Compound & Symmetry & Functional & Result \\
\hline
La2MnNi3Sb4 & P-4m2 & r2SCAN meta-GGA & nearest neighbours (Ni–Sb) 2.55 Å; nearest neighbours (Mn–Sb) 2.67 Å; nearest neighbours (La–Sb) 3.40 Å \\
monoclinic Br$_{4}$O$_{3}$Tc$_{2}$ & C2/m, monoclinic & r²SCAN+rVV10 & nearest neighbours (Tc–O) 1.82 Å; nearest neighbours (Tc–Br) 2.44 Å \\
PtSi & Cmcm & r2SCAN meta-GGA & nearest neighbours (Pt–Si) 2.39 Å \\
monoclinic FeO$_{6}$SbZn$_{2}$ & P2$_{1}$/m, monoclinic & r²SCAN+U & nearest neighbours (Sb–O) 1.95 Å; nearest neighbours (Zn–O) 1.97 Å; nearest neighbours (Fe–O) 2.02 Å \\
La2NbIr4Si3 & P-4m2 & r2SCAN meta-GGA & nearest neighbours (Ir–Si) 2.45 Å; nearest neighbours (Nb–Ir) 2.55 Å; nearest neighbours (La–Ir) 3.20 Å \\
monoclinic Ba$_{3}$CaSr$_{6}$ & P2$_{1}$/m, monoclinic & r2SCAN meta-GGA & nearest neighbours (Sr–Sr) 4.16 Å; nearest neighbours (Sr–Ca) 4.19 Å; nearest neighbours (Ba–Sr) 4.25 Å \\
monoclinic Ga$_{4}$La$_{3}$Si$_{2}$ & C2/m, monoclinic & r2SCAN meta-GGA & nearest neighbours (Ga–Si) 2.42 Å; nearest neighbours (La–Ga) 3.26 Å \\
orthorhombic CrKO$_{4}$Tl & Cmcm, orthorhombic & r2SCAN meta-GGA & nearest neighbours (Cr–O) 1.64 Å; nearest neighbours (K–O) 2.74 Å; nearest neighbours (Tl–O) 2.74 Å \\
hexagonal Ni$_{2}$ScSn & P6$_{3}$/mmc, hexagonal & r2SCAN meta-GGA & nearest neighbours (Ni–Sn) 2.55 Å; nearest neighbours (Sc–Ni) 2.75 Å \\
triclinic Al$_{11}$W$_{4}$ & P$\bar{1}$, triclinic & r2SCAN meta-GGA & nearest neighbours (W–Al) 2.55 Å; nearest neighbours (Al–Al) 2.59 Å \\
monoclinic AsEuKO$_{4}$ & P2$_{1}$/m, monoclinic & r2SCAN meta-GGA & nearest neighbours (As–O) 1.69 Å; nearest neighbours (Eu–O) 2.48 Å; nearest neighbours (K–O) 2.76 Å \\
monoclinic Br$_{8}$CsNbTl$_{2}$ & P2/m, monoclinic & r²SCAN+rVV10 & nearest neighbours (Nb–Br) 2.51 Å; nearest neighbours (Tl–Br) 3.04 Å; nearest neighbours (Cs–Br) 3.68 Å \\